{"compound": "ZrTiI8", "space_group": "C2, No. 5", "system": "-1.5% biaxial strain in the (100) plane", "method": "HSE06", "calculated band gap [eV]": 1.9}
{"compound": "Sn2SSe", "space_group": "Pmn21", "method": "LDA", "remark": "doubtful: it includes the strain energy of another functional's geometry", "energy of formation [eV/atom]": -0.5}